Computed values

Within r2SCAN, a Zn atom (bonded to 4 O; 3.55 Å from the defect) at an O vacancy (charge +2; the missing O was bonded to 1 In and 2 Zn; nearest metals Zn at 2.6 Å, Zn at 2.7 Å, In at 3.1 Å, Zn at 3.5 Å and Ga at 3.6 Å) in a-InGaZnO4 obtained at a quenching rate of 270 K ps⁻¹ (remark: not checked against measurements; a learned potential made the glass; includes a lasting rearrangement of the glass; without the cell's charged background, about 0.2 eV higher per unit of positive charge; with the core hole its sign may differ) is found to have an initial-state Zn 1s core-level shift (CLS) from the mean Zn binding energy in the defect-free film of 0.06 eV and an initial-state ΔBE(Zn 1s) vs. the same atom without the defect of -0.03 eV.